A neutral tin vacancy in ordered Sn₀.₅Si₀.₅O₂ [C222₁] (24-site supercell, all Δμ = 0 relative to the elemental phases) was studied in PBE (remark: doubtful: the cell isn't fully relaxed), where its energy of formation equals 10.88 eV.

Within r²SCAN+rVV10, neutral antisite yttrium on the magnesium sublattice (site 1 of 2) in C14 Mg₂Y [P6₃/mmc] (36-atom host supercell, Y-rich regime) (remark: doubtful: it includes the strain energy of another functional's geometry) is found to have an energy of formation of 0.29 eV.

Within PBEsol, a neutral phosphorus vacancy in CaNiP₂Zn [I-4m2] (25-site supercell, all Δμ = 0 relative to the elemental phases) is found to have an energy of formation of 0.24 eV.

Within PET-OMat-S (machine-learned potential), a neutral C interstitial in MoN [P63/mmc] (32-atom cell, Mo-rich) is found to have an energy of formation of 3.04 eV.

Within SevenNet-0 (machine-learned potential), neutral antisite tin on the tellurium sublattice (next to 2 Hf and 1 Sn) in HfSe₂SnTe₂ [Pm] (24-site supercell, all Δμ = 0 relative to the elemental phases) (remark: doubtful: it includes the strain energy of another functional's geometry) is found to have an energy of formation of 0.75 eV.

Within revPBE, the neutral hydrogen interstitial in AlGaO₃ [R32] (40-site supercell, all Δμ = 0 relative to the elemental phases) (remark: doubtful: it includes the strain energy of another functional's geometry) is found to have an energy of formation of 3.82 eV.

Within MACE-MPA-0 (machine-learned potential), neutral antisite niobium on the molybdenum sublattice in MoNbS₄ [P-6m2] (24-site supercell, all Δμ = 0 relative to the elemental phases) (remark: doubtful: it includes the strain energy of another functional's geometry) is found to have an energy of formation of -0.47 eV.

A neutral Cu vacancy (next to 4 Al and 4 Cu) in beta1-Cu3Al [Fm-3m] (32-atom cell, Al-rich) was studied in SevenNet-l3i5 (machine-learned potential), where its energy of formation equals 0.34 eV.